Computed values

1. Fr₂Ag₃Cl₅ (C2/m, no. 12): TASK electron band mass 0.50 m0
2. NaAlS₂ (P3̄m1, no. 164): WC+SOC electron band mass 0.46 m0
3. W₃MoS₄O₄ (Pm, no. 6): r2SCAN+D3(BJ) electron band mass 0.60 m0
4. Li₇O₂I₃ (I4/mmm, no. 139): DFT (PBEsol) electron band mass 0.87 m0
5. Rb4Li2BiSb (Amm2): DFT-LDA electron band mass 0.13 m0
6. AuAlSe₂ (C2/c, no. 15): DFT (PBEsol) electron band mass 0.26 m0
7. Pb4CdSe2Te3 (R3m): HISS electron band mass 0.19 m0
8. Mg4ZnS2TeSe2 (Cm): r2SCAN+D4 electron band mass 0.22 m0
9. B₂NP (I4̄2d, no. 122): DFT (PBEsol) electron band mass 0.33 m0
10. KRb2ScCl6 (R-3): DFT (PBEsol) (remark: doubtful) electron band mass 3.38 m0
11. RbAu₂PTe₄ (I222, no. 23): r2SCAN-L electron band mass 0.69 m0
12. K₂RbTlI₄ (P2/m, no. 10): TASK electron band mass 0.79 m0
13. AlVO₄ (Cmcm, no. 63): AM05 electron band mass 3.32 m0
14. KLiTe (P4/nmm, no. 129): TPSS electron band mass 0.25 m0
15. Cd₂AlAsN₄ (Pmn2₁, no. 31): mBJ electron band mass 0.26 m0
16. NaCaLuH₆ (P6̄, no. 174): AK13 electron band mass 1.10 m0